Calculated properties

Compound	Symmetry	System	Functional	Volume [Å³/atom]
cubic SrCa3Rh	#221	-	PET-OMAD-S (machine-learned potential)	34.5
tetragonal ZrPtPd2	#123	-	MACE-MPA-0 (machine-learned potential)	16.5
cubic AuSnBi	#216	-	DFT-r2SCAN	27.2
rhombohedral Pb3Sn2S3Se2	#160	-	DFT (LDA)	25.3
orthorhombic Hf2AlN	#71	-	DFT-PBEsol	15.5
orthorhombic Ca2CoNiIn4	#38	-	DFT-PBEsol	20.7
rhombohedral MgCdSTe	#160	-	DFT-HSE06	28.8
tetragonal ordered WGe0.5Si1.5	#129	-	DFT-r2SCAN	13.8
tetragonal La3FeSn	#99	-	DFT-HSE06	28.9
ZrPt3S8	P-3m1	-	rVV10	20.4
orthorhombic ordered MgAl1.5In1.5	#21	-	DFT (LDA)	20.0
rhombohedral ordered ZnS0.5Se0.5	#160	under biaxial strain of +2% in the (0001) plane	DFT-PBEsol	21.3
Hf2S	P63/mmc	-1.2% biaxial strain in the (10-10) plane	DFT-r2SCAN	19.1
tetragonal MgGa2SiN4	#121	under biaxial strain of -3% in the (001) plane	DFT-PBEsol	10.7
hexagonal Sc2ZnC	#194	-	DFT-PBEsol	16.8
tetragonal La2TiNbGe2	#115	under biaxial strain of +1% in the (001) plane	r2SCAN+D3(BJ)+SOC	23.2